Simulation summary

Within DFT-HSE06, ordered Cd0.5Hg0.5S (space group #160) (at 1.5 gigapascals) is found to have a ΔV/V0 of -2.361 %.
ordered Hg0.4Zn0.6Se0.8Te0.2 (space group #160) (at 2 gigapascals) was studied in DFT-r2SCAN, where its ΔV/V0 equals -3.338 %.
Within DFT-r2SCAN, anatase HfO2 (at 3 gigapascals) is found to have a ΔV/V0 of -1.460 %.
Within DFT-r2SCAN, B3N2As (space group #119) (at 7.5 gigapascals) is found to have a ΔV/V0 of -2.732 %.
Within DFT-r2SCAN, Al2CS (space group #115) (at 4.5 gigapascals) is found to have a ΔV/V0 of -3.359 %.
Within DFT-r2SCAN, AlB2N3 (space group P3m1) (at 3 GPa) is found to have a ΔV/V0 of -0.997 %.